Computed values

formula; symmetry; system; functional; remark; result
ordered Mo0.375W0.625N; C2/m; -; HSE06; -; calculated energy band gap 0.00 eV
Pt7Ga2Sn; I4/mmm; -; r2SCAN; -; "a 4.065 Å; lattice constant c 19.81 Å; density 16.47 g/cm3; average nearest-neighbor distance 2.583 Å; shortest interatomic distance 2.510 Å"
ScGe; Pnma; -; PBEsol; -; volume 18.6 Å³ per atom
Pb6S2Te3Se; C2; -; HSE06; -; calculated energy band gap 0.91 eV
Li2Sb; P-62c; Ge substitutional on Sb (11-fold site), 1 of 12 replaced; PBEsol; doubtful; substitution energy E_sub 1.25 eV
MgZr2Ti; P4/mmm; -; r2SCAN; -; density of states within about 0.4 eV of the Fermi energy 0.849 states/eV per atom
Cu6NiPt; C2/m; -; HSE06; -; density of states within about 0.2 eV of the Fermi energy 0.253 states/eV per atom
Au3Sb2; Pbam; (010)-oriented surface, film 16.8 angstroms in thickness; MACE-MPA-0 (machine-learned potential); -; γ_surf 0.27 J/m2
Al2BP3; Cm; neutral B monovacancy (site 2 of 2), calculated in a cell of 72 atoms; PBEsol; doubtful; "total magnetization of the cell 0.233 Bohr magnetons; maximum site-projected spin moment 0.039 Bohr magnetons"
Ca4MgAg; P4/mmm; Cd substituting for Ag, 1 in 4; r2SCAN+rVV10; -; substitution energy E_sub -0.18 eV
ordered CdGeP0.5As1.5; C2; -; TASK; -; calculated energy band gap 0.87 eV
In2Sc2YN5; R3m; -; LDA; doubtful: it includes the strain energy of another functional's geometry; formation energy from the elements -1.32 eV per atom
CoSmSi3; Fmm2; neutral Sm monovacancy, calculated in a cell of 30 atoms; PBEsol; -; "density of states within about 0.4 eV of the Fermi energy 1.435 states/eV per atom; spin polarization near the Fermi level 13.83 %; total magnetization of the cell 5.391 Bohr magnetons; maximum site-projected spin moment 5.421 Bohr magnetons"
B5PAs3Sb; R3m; -; r2SCAN; -; "calculated largest spacing between adjacent energy levels near the Fermi level 0.635 eV; calculated gap between the highest occupied and lowest unoccupied levels 0.635 eV"
Cd2AlBiO6; R3; -; HSE06; doubtful; calculated largest spacing between adjacent energy levels near the Fermi level 2.167 eV
ordered In0.75Ga0.25As; Amm2; Al substitutional on Ga, 1 of 4 replaced; PET-OMat-S (machine-learned potential); -; substitution energy E_sub -0.30 eV
AlZn4Ti5; P4/mmm; -; HISS; -; calculated energy band gap 0.00 eV
TaHfSi; -; (001) thin film, ~7 Å thick, indexed on the ordered crystal's axes, outermost Hf replaced by Nb; r2SCAN; -; WF 3.75 eV
BiTlLiCs; R3m; (11-20)-oriented surface, film 7.3 angstroms in thickness; HSE12; -; ionization potential (IP) 3.35 eV
Fe2Co3Pt3; Pmmm; Cu substituting for Fe, 1 in 8; vdW-DF2; -; "density of states within about 0.4 eV of the Fermi energy 1.114 states/eV per atom; spin polarization near the Fermi level -36.92 %; total magnetization of the cell 42.52 Bohr magnetons; maximum site-projected spin moment 2.804 Bohr magnetons"
ScYN2; I41/amd; -; PET-OMAD-S+D3(BJ) (machine-learned potential); -; compression modulus 184 GPa
Ta2MnFe; P4/mmm; -; rVV10; -; total magnetic moment per atom 0.18 μ_B/atom
Mn2BaC2; I4/mmm; (101)-oriented surface, film 10.2 angstroms in thickness; LDA; doubtful: it includes the strain energy of another functional's geometry; γ_surf 2.01 J/m2
ThP2S6; P42/m; (100)-oriented surface, film 13.9 angstroms in thickness; HSE06; doubtful: it includes the strain energy of another functional's geometry; γ_surf 0.32 J/m2